Within PBEsol (partly with r2SCAN force constants) + T-matrix and Boltzmann transport, a Li(i) center in zinc-blende boron phosphide (charge state +1, free-carrier scattering neglected) (remark: the same calculation in r2SCAN missed its lab check on dopants that give free carriers) is found to have a defect concentration for a 10% reduction in lattice thermal conductivity at 300 K of 2.9e+19 cm⁻³ and a defect concentration for a 50% reduction in lattice thermal conductivity at 300 K of 5.3e+20 cm⁻³.

Within DFT (r2SCAN), an O atom (bonded to 3 In and 1 Ga; to 2 In and 1 Ga without the defect; 3.60 Å from the defect) at interstitial H (charge +1; as a hydroxyl; nearest metals In at 2.7 Å, Zn at 2.8 Å, In at 2.8 Å, In at 3.1 Å and In at 3.1 Å) in a-InGaZnO4 model prepared by cooling at 270 K/ps (remark: such values missed their lab check; a learned potential made the glass; includes a lasting rearrangement of the glass) is found to have a ¹⁷O C_Q of -3.07 MHz and a quadrupolar asymmetry parameter ηQ of 0.28.

Within rev-vdW-DF2, an ordered monolayer of the thiol C8H18S (R-SH → RS* + ½ H2, R = octyl) on Rh(111) (clean surface) (molecular coverage 4.02 nm⁻², 1 per periodic cell) is found to have a count of tail torsion angles in the gauche state of 0 per cell, a mean molecule–substrate bond count of 3 per molecule and an average length of the bonds between the molecule's sulfur and surface rhodium of 2.50 Å.

CH3C(C)CHC(CH3)CH2O adsorbed on Ru(10-11) was studied in rev-vdW-DF2, where its shortest C–Ru bond length between adsorbate and surface equals 2.04 Å, its shortest O–Ru bond length between adsorbate and surface equals 2.08 Å, its largest C-C bond length inside the adsorbate equals 1.54 Å and its C-O bond length of the adsorbed species equals 1.44 Å.

Within r2SCAN+rVV10, the band of the skeletal bend at Zr bonded to seven O (mixed with the skeletal bend at Mo bonded to Cl and four O; 3 modes per cell) at the reacting site after the step O-H* + MoO2Cl2 → O-MoO2Cl* + HCl on hydroxylated monoclinic ZrO2(-111), with 4.5 bridging OH per nm² (1.3 nm² cell) (remark: such values missed their lab check in r2SCAN+rVV10; the product may have lower forms; less sure, as it couples to atoms that were held) is found to have a min. harmonic freq. in the band of 474 1/cm, a harmonic wavenumber of the highest mode in the band of 526 1/cm, a harmonic vibrational frequency for an electric field normal to the surface of 489 1/cm and a harmonic IR band position for light polarized parallel to the surface of 506 1/cm.

An O atom (bonded to 2 In, 1 Ga and 1 Zn; 2.83 Å from the defect) at interstitial H (charge +1; as a hydroxyl; nearest metals In at 2.5 Å, Ga at 2.7 Å, In at 2.7 Å, In at 2.9 Å and Ga at 2.9 Å) in amorphous In-Ga-Zn oxide (In:Ga:Zn = 2:1:2) was studied in DFT (r2SCAN) (remark: such values missed their lab check; a learned potential made the glass), where its ¹⁷O C_Q equals -2.41 MHz and its quadrupolar asymmetry parameter ηQ equals 0.48.

Within harmonic transition-state theory on optB88-vdW//rev-vdW-DF2, dissociation of adsorbed CH2C into CHC* and H* on Si-terminated CoSi2(111) (remark: the same calculation in rev-vdW-DF2 missed its lab check on barriers) is found to have a log10 of the forward rate coefficient in s⁻¹ at 200 °C of 0.4, a log10 of the forward rate coefficient in s⁻¹ at 300 °C of 2.4, a log10 of the forward rate coefficient in s⁻¹ at 400 °C of 3.8 and a log₁₀(k_−1/s⁻¹), reverse step, per site with θ = 1 for each reacting adsorbate, T = 300 °C of 3.8.

Within PBE0-D3(BJ)//ωB97X-D3(BJ), the gas-phase dissociative electron attachment e⁻ + SiH2(SiMe3) → SiH(SiMe3) + H⁻ (remark: not checked against measurements) is found to have a thermodynamic threshold (T = 0 K) of 2.63 eV.